DFT results

Li<sub>3</sub>Ni(BO<sub>3</sub>)<sub>2</sub> [P-1] by HSE06 → theoretical band gap 3.0 eV
KCuTe [P6<sub>3</sub>/mmc] by HSE06 → theoretical band gap 1.8 eV
Cs<sub>3</sub>Cd<sub>2</sub>SnF<sub>9</sub> [P-3m1] by HSE06 → theoretical band gap 3.7 eV
TlHgUBr<sub>6</sub> [P-31c] by HSE06 → theoretical band gap 1.3 eV
Cs<sub>2</sub>Cu<sub>2</sub>SeS [Amm2] by HSE06 → theoretical band gap 2.6 eV
NdCr<sub>2</sub>Si<sub>2</sub> [I4/mmm] by r2SCAN (remark: 4f levels left out) → theoretical band gap 0.0 eV
EuVO3Cl [P21/c] by HSE06 → theoretical band gap 0.0 eV
RbNF<sub>6</sub> [R-3] by HSE06 → theoretical band gap 4.6 eV
C<sub>6</sub>H<sub>8</sub>N<sub>4</sub>O<sub>4</sub> [Cc] by HSE06 → theoretical band gap 3.8 eV
Ba<sub>4</sub>Nd<sub>4</sub>Zn<sub>3</sub>PtO<sub>15</sub> [P6<sub>3</sub>mc] by HSE06 (remark: 4f levels left out) → theoretical band gap 4.3 eV
LiHfO(PO<sub>4</sub>) [C2/c] by HSE06 → theoretical band gap 6.8 eV
C<sub>15</sub>H<sub>12</sub>BrClN<sub>2</sub>O<sub>3</sub> [Cc] by HSE06 → theoretical band gap 3.3 eV
CoNb<sub>3</sub>Te<sub>8</sub> [P-6m2] by HSE06 → theoretical band gap 0.0 eV
maxwellite-type NaFe(SO<sub>4</sub>)F by HSE06 → theoretical band gap 4.5 eV
Ba<sub>3</sub>Fe<sub>2</sub>TiO<sub>9</sub> [P-3m1] by HSE06 → theoretical band gap 0.0 eV
Tl3RuBr2F6 [C2/m] by HSE06 → theoretical band gap 0.0 eV